Simulation summary

[AM05+U] Cu₃VS₃Se (R3m, No. 160), +0.75% uniaxial strain along [11-20]: volume = 20.1 Å³/atom
[rSCAN] barium silver arsenide Ba₂AgAs (R3̄m, No. 166): calculated band gap = 0.85 eV
[GGA-PBEsol] GaAl₆BN₈ (P4̄m2, No. 115): long-wavelength refractive index (mean over directions) = 2.216, birefringence (extraordinary less ordinary index) = -0.001
[GGA-PBEsol] yttrium manganese iron silicide YMnFeSi₂ (I4̄m2, No. 119): volume = 14.9 Å³/atom
[r²SCAN-L] Z-phase TaCrN (P4/nmm, No. 129): volume = 11.1 Å³/atom
[HISS] V2Pt (Fmmm), on the lattice of V2Ni: lowest optical phonon at the zone centre (negative if imaginary) = 115.1 cm⁻¹
[PBEsol+DMFT] MnP-type VS, +0.75% shear strain between [001] and [100]: calculated band gap = 0.00 eV
[r2SCAN meta-GGA] TiCu4Al3 (I4/mmm): formation energy = -0.24 eV/atom
[r2SCAN meta-GGA] Cd₃Be₂SSe₄ (R3m, No. 160): mean electron effective mass = 0.17 m_e
[vdW-DF2] ZrSnS₃Te (P3m1, No. 156): formation energy = -0.87 eV/atom
[GGA-PBEsol] potassium cadmium gallium selenide KCd₂GaSe₄ (I4̄, No. 82): elastic constant C33 = 57.26 GPa, elastic constant C44 = 0.32 GPa, Poisson's ratio (Hill average) = 0.464
[PBE0] SiC (C2/m, No. 12): calculated band gap = 1.73 eV; vs observed: SiC (4H, P63mc): band gap = 3.23 eV (indirect)